## TlOCl (thallium oxychloride), S_Cl center in a sheet, 1-in-8 replacement
r2SCAN meta-GGA results
substitution energy: 2.35 eV

## Ga3Au4ScSr2 (P-4m2)
r2SCAN meta-GGA results
lattice constant a: 4.481 Å
lattice constant c: 11.01 Å

## GaPt3(101) slab (I4/mcm), slab thickness = 9.0 Å
DFT (PBEsol) results
density of states within about 0.2 eV of the Fermi level: 0.740 states/eV per atom

## Ga2Nb3C (P4132)
DFT (PBEsol) results
longitudinal speed of sound in a polycrystal: 6.516 km/s
transverse speed of sound in a polycrystal: 3.654 km/s
elastic Debye temperature: 498.0 K

## VTiO4(010) slab (Imm2), slab thickness = 7.5 Å
LDA+U results
remark: doubtful: it includes the strain energy of another functional's geometry
surface energy: 0.79 J/m²

## AlNaFr2Cl6(110) slab (Fm-3m), slab thickness = 7.3 Å
r2SCAN+rVV10 results
remark: doubtful: it includes the strain energy of another functional's geometry
surface energy: 0.32 J/m²

## SnGa2La2 (P4/mbm), neutral La_Ga center, 30-atom simulation cell, with respect to the elemental phases
HSE06 hybrid DFT results
remark: doubtful: it includes the strain energy of another functional's geometry
formation energy: 2.34 eV

## Ir2O2F3, (001)-oriented film, thickness: approx. 11 Å, indexing: ordered cell
r2SCAN meta-GGA results
remark: doubtful: the cells may be in different spin or electronic states, so their differences needn't come from the stated change
density of states within about 0.2 eV of the Fermi level: 0.586 states/eV per atom

## ZnCdSSe (Pmn21)
r2SCAN+D4 results
volume: 23.7 Å³ per atom

## 2H-CuScO2, vanadium replacing Sc, 1-in-8 replacement
r2SCAN meta-GGA results
net spin moment of the cell: 2 μB

## GaAlGe2S6 (P312)
PET-MAD-S 1.6+D3(BJ) (machine-learned potential) results
bulk modulus: 41 GPa

## MnCaAsH (P4/nmm)
DFT-LDA results
density of states within about 0.2 eV of the Fermi level: 0.401 states/eV per atom
spin polarisation near the Fermi level: -24.19 %
largest spin moment on one atom: 2.001 μB